At the learned potential, on a structure that it relaxed and DFT didn't level, MnFe3Pt5(001) (space group Cm, No. 8) (slab: large) shows a MLIP adsorption energy of O (MLIP-relaxed structure, no DFT relaxation) of 1.02 eV.
According to learned potential, on a structure that it relaxed and DFT didn't, FeB(112) (space group I4_1/amd, No. 141) (slab: large) has a MLIP adsorption energy of O (MLIP-relaxed structure, no DFT relaxation) of -0.51 eV.